Computed values

At the optB88-vdW//rev-vdW-DF2 level, the elementary step SiF(CH3)3* + * → SiF(CH3)2* + CH3* on W(110) (remark: not checked against measurements) shows a Δ_rE for separately adsorbed species of -0.82 eV.